DFT results

compound & system & theory & remark & Arrhenius activation energy of the reaction from the adsorbed state (250 °C) [eV] & log10 of the rate constant of the reaction from the adsorbed state in s⁻¹ (250 °C) & log10 of the reverse rate constant in s⁻¹ (250 °C) & log10 of the forward rate per site in s⁻¹, ignoring the reverse reaction (250 °C) \\
\hline
amorphous HfO$_2$ with 6.7 × 10¹⁴ F atoms/cm² & reaction Hf(NMe2)4 → Hf(NMe2)3* + NMe2* (Hf(NMe2)4 = tetrakis(dimethylamido)hafnium), lateral cell area 1.19 nm², under 10 Pa of gas & transition-state theory on optB88-vdW//r2SCAN+rVV10 & r2SCAN+rVV10 missed its lab check on sticking probabilities; a lower path may exist; one patch of a glass that a learned potential made; the saddle may be that of another motion; the slab has a lower form & 1.20 & 3.8 & 0.8 & 3.6 \\